First-principles data

[HSE06 hybrid DFT] rutile SnO2 [P4_2/mnm], nitrogen–nitrogen complex (N_{O}–N_{O}), charge -1, spin 1/2, about Cs symmetry, nucleus: Sn with 5 O at 2.04 to 2.09 Å and 1 N at 2.10 Å, 2.1 Å from the atom with the most spin (remark: the isotropic part lacks core polarization): a_iso(¹¹⁹Sn) = 303 MHz, A_dip(¹¹⁹Sn) (A∥ = A_iso + 2A_dip) = 9.21 MHz